DFT results

Ga2InScO6 (R3), ε_biax = +0.8% in the (0001) plane
functional: DFT (PBEsol)
strain perpendicular to the (0001) plane: -0.714 %

Si2CGe (R3m), ε_biax = -1.6% in the (0001) plane
functional: DFT (PBE)
strain perpendicular to the (0001) plane: 1.345 %

Mo3NbC2N2 (P3m1), ε_biax = +2.4% in the (0001) plane
functional: r2SCAN meta-GGA
strain perpendicular to the (0001) plane: -1.201 %

Al5P2As3 (R3m), ε_biax = -0.5% in the (0001) plane
functional: DFT (PBE)
strain perpendicular to the (0001) plane: 0.257 %

Ga2AlAs3 (P3m1), +1.6% biaxial strain in the (0001) plane
functional: DFT (PBEsol)
strain perpendicular to the (0001) plane: -0.798 %

VTiS4 (P-3m1), ε_biax = -0.8% in the (0001) plane
functional: PBE+D3(BJ)
strain perpendicular to the (0001) plane: 0.578 %

NbTaLi2O6 (R3), ε_biax = -1.5% in the (0001) plane
functional: DFT (PBE)
strain perpendicular to the (0001) plane: 0.895 %

MoW5N6 (P-6m2), ε_biax = +1.5% in the (0001) plane
functional: DFT (PBE)
strain perpendicular to the (0001) plane: -1.027 %

WMoN2 (P63/mmc), +1.5% biaxial strain in the (0001) plane
functional: r2SCAN meta-GGA
strain perpendicular to the (0001) plane: -0.855 %

Ge3Si3N8 (R3), ε_biax = -3.6% in the (0001) plane
functional: DFT (PBEsol)
strain perpendicular to the (0001) plane: 2.024 %

Ga6In6TeS2Se9 (P31m), ε_biax = +1.2% in the (0001) plane
functional: PBE+D3(BJ)
strain perpendicular to the (0001) plane: -0.673 %

NiAl (R-3m), ε_biax = +1.5% in the (0001) plane
functional: DFT (PBEsol)
strain perpendicular to the (0001) plane: -0.793 %

NiCo3Si4 (R3), ε_biax = +0.75% in the (0001) plane
functional: DFT (PBEsol)
strain perpendicular to the (0001) plane: -0.563 %

Ge7Sn (P3m1), ε_biax = +3% in the (0001) plane
functional: DFT (PBEsol)
strain perpendicular to the (0001) plane: -1.157 %

NbTaLi16P8O (R3), ε_biax = +0.5% in the (0001) plane
functional: DFT (PBEsol)
strain perpendicular to the (0001) plane: -0.320 %

nitratine (NaNO3) (R-3c), -1.2% biaxial strain in the (0001) plane
functional: DFT (PBEsol)
strain perpendicular to the (0001) plane: 1.476 %

InGaO3 (R32), +1.2% biaxial strain in the (0001) plane
functional: DFT (PBE)
strain perpendicular to the (0001) plane: -1.019 %

Sn2S3Se (P3m1), +2% biaxial strain in the (0001) plane
functional: PBE+D3(BJ)
strain perpendicular to the (0001) plane: -2.061 %

HgTlPt2Mg2Si2 (P3m1), ε_biax = +1.6% in the (0001) plane
functional: DFT (PBE)
strain perpendicular to the (0001) plane: -1.334 %

BiTlS2 (R-3m), ε_biax = +0.75% in the (0001) plane
functional: DFT (PBE)
strain perpendicular to the (0001) plane: -0.727 %

ZnMgO2 (R-3m), ε_biax = +1% in the (0001) plane
functional: DFT (PBE)
strain perpendicular to the (0001) plane: -0.571 %

1T-NbSe2 (P-3m1), -2% biaxial strain in the (0001) plane
functional: PBE+D3(BJ)
strain perpendicular to the (0001) plane: 1.096 %

CdPbSeTe (R3m), ε_biax = -1.5% in the (0001) plane
functional: DFT (PBE)
strain perpendicular to the (0001) plane: 1.636 %

low quartz (SiO2), ε_biax = +1% in the (0001) plane
functional: DFT (PBE)
strain perpendicular to the (0001) plane: -0.218 %

Chevrel-phase Mo6BaS8, ε_biax = -1% in the (0001) plane
functional: r2SCAN meta-GGA
strain perpendicular to the (0001) plane: 0.392 %

NiAs-type MnSe (P63/mmc), ε_biax = -2% in the (0001) plane
functional: DFT (PBE)
strain perpendicular to the (0001) plane: 1.321 %

La2PbSnO6 (R-3), +1% biaxial strain in the (0001) plane
functional: DFT (PBEsol)
strain perpendicular to the (0001) plane: -0.695 %

MoW2NbSe8 (P-6m2), ε_biax = -3% in the (0001) plane
functional: PBE+D3(BJ)
strain perpendicular to the (0001) plane: 1.300 %

ψ-In2Au3, ε_biax = +2% in the (0001) plane
functional: DFT (PBE)
strain perpendicular to the (0001) plane: -1.329 %

8H-SiC, ε_biax = +1.5% in the (0001) plane
functional: DFT (PBE)
strain perpendicular to the (0001) plane: -0.293 %

W3Nb2C2N3 (P-6m2), ε_biax = +1% in the (0001) plane
functional: r2SCAN meta-GGA
strain perpendicular to the (0001) plane: -0.403 %

AlFe2BiO6 (R3), ε_biax = -4.5% in the (0001) plane
functional: DFT (PBE)
strain perpendicular to the (0001) plane: 6.017 %